Simulation summary

CaSi6Sr2 (space group #191)
functional: r2SCAN
remark: elastically unstable
theoretical density: 3.23 g/cm3

La2PdSi3Zn4 (space group #115)
functional: r2SCAN
cell volume per atom: 18.6 Å3/atom

CoPTa2 (space group #11)
functional: r2SCAN
NN Co–P separation: 2.20 Å
NN Ta–Co separation: 2.55 Å
NN Ta–P separation: 2.57 Å

Li5GeP3 (space group P21/c)
functional: r2SCAN
EFG V_zz (Ge): 3.55 ×10²¹ V/m²
EFG asymmetry parameter η at the Ge site: 1
magnitude of C_Q(Ge): 16.8 MHz
maximum germanium nuclear quadrupole resonance (NQR) frequency: 2.56 MHz